Computed values

Calculations on a recoiling O atom in Al2O3 (corundum structure, bonded to 4 Al, 190-atom cell at 0 K, kicked about 3° off [10-10], 39° from pointing at a bonded neighbour, on a line that passes 0.2 Å from the O atom 2.9 Å ahead) with r2SCAN molecular dynamics yield a farthest excursion of the struck atom (after a recoil of 35.7 eV) of 3.38 Å, a farthest excursion of the struck atom (after a recoil of 42.8 eV) of 3.58 Å, a farthest excursion of the struck atom (after a recoil of 51.4 eV) of 4.03 Å, a farthest excursion of the struck atom (after a recoil of 56.3 eV) of 4.89 Å and a farthest excursion of the struck atom (after a recoil of 61.6 eV) of 4.80 Å.